Calculated properties

crystal	method	remark	result
hexagonal TaSi2 (0001)/cubic FeNi3 (111) interface	r2SCAN+rVV10	-	work of separation 4.74 J/m²; shortest distance across 2.28 Å; contact potential -0.803 eV
hexagonal NbN (10-10)/hexagonal Hf3Al3C5 (0001) interface	r2SCAN+rVV10	-	work of separation 3.46 J/m²; shortest distance across 1.90 Å; contact potential 2.35 eV
bcc Mo (110)/tetragonal YPO4 (100) interface, lattice match 2	r2SCAN+rVV10	this method failed a lab check: work of separation	work of separation 1.07 J/m²
cubic ThN (111)/β-Lu2Si2O7 (110) interface, lattice match 2	r2SCAN+rVV10	this method failed a lab check: work of separation	work of separation 1.19 J/m²
P63/mmc InGaO3(0001) on P21/c SrBiO3(011)	r2SCAN+rVV10	-	work of separation 1.62 J/m²; shortest distance across 1.81 Å; interface dipole 1.12 eV
hexagonal AuSn (0001)/fcc Au (111) interface	r2SCAN+rVV10	-	work of separation 1.67 J/m²; shortest distance across 2.65 Å; contact potential -0.806 eV
P-3m1 Ge2As2Te5(0001) on I-42m Zr3GeO8(001)	r2SCAN+rVV10	-	work of separation 0.359 J/m²; shortest distance across 3.13 Å; interface dipole -0.347 eV
cubic HoTl (110)/pyrochlore La2Zr2O7 (110) interface	r2SCAN+rVV10	this method failed a lab check: work of separation	work of separation 1.35 J/m²
B2 HoRh (110)/monoclinic Y2Si2O7 (110) interface	r2SCAN+rVV10	this method failed a lab check: work of separation	work of separation 1.53 J/m²
cubic NaCl (110)/cubic Ge (110) interface, lattice match 4	r2SCAN+rVV10	-	work of separation 0.594 J/m²; shortest distance across 2.65 Å; interface dipole -1.34 eV
hexagonal TiB2 (0001)/orthorhombic Sb2S3 (100) interface	r2SCAN+rVV10	this method failed a lab check: work of separation	work of separation 3.38 J/m²
F-43m ZnS(110) on Cmc21 Si2N2O(110)	r2SCAN+rVV10	-	work of separation 0.764 J/m²; shortest distance across 1.95 Å; interface dipole -0.782 eV
cubic ZnSe (110)/hexagonal InGaO3 (11-20) interface	r2SCAN+rVV10	-	work of separation 0.834 J/m²; shortest distance across 1.93 Å; interface dipole 1.00 eV
orthorhombic PbZrO3 (001)/cubic CdS (100) interface	r2SCAN+rVV10	-	work of separation 1.02 J/m²; shortest distance across 2.18 Å; interface dipole 0.0278 eV
Fd-3m ZrMo2(100) on P63/mcm Hf5Al3N(10-10)	r2SCAN+rVV10	-	work of separation 4.17 J/m²; shortest distance across 2.52 Å; contact potential -0.791 eV
cubic VN (100)/rhombohedral RbErS2 (10-14) interface, lattice match 2	r2SCAN+rVV10	this method failed a lab check: work of separation	work of separation 0.951 J/m²
P63/mmc Sm(0001) on Im-3m Mo(110)	r2SCAN+rVV10	-	work of separation 3.36 J/m²; shortest distance across 2.81 Å; contact potential -1.31 eV
cubic Nb3Sn (111)/trigonal Ge2Sb2Te5 (0001) interface	r2SCAN+rVV10	this method failed a lab check: work of separation	work of separation 2.27 J/m²
Fm-3m K2Te(111) on P3121 AlPO4(0001)	r2SCAN+rVV10	-	work of separation 0.881 J/m²; shortest distance across 2.52 Å; interface dipole -2.62 eV
α-CdP2 (010)/cubic InSb (110) interface	r2SCAN+rVV10	-	work of separation 0.432 J/m²; shortest distance across 2.65 Å; interface dipole -0.283 eV
L10 NbIr (100)/cubic TiN (100) interface, lattice match 2	r2SCAN+rVV10	-	work of separation 3.34 J/m²; shortest distance across 2.03 Å; contact potential 1.79 eV
orthorhombic NiSi (001)/tetragonal CaO2 (001) interface	r2SCAN+rVV10	this method failed a lab check: work of separation	work of separation 4.75 J/m²
orthorhombic Cu2SnTe3 (101)/C15 MgCu2 (111) interface, lattice match 2	r2SCAN+rVV10	-	work of separation 1.60 J/m²; shortest distance across 2.38 Å; contact potential -0.0519 eV
bcc V (100)/rock-salt NdS (100) interface	r2SCAN+rVV10	-	work of separation 1.81 J/m²; shortest distance across 2.60 Å; contact potential 1.76 eV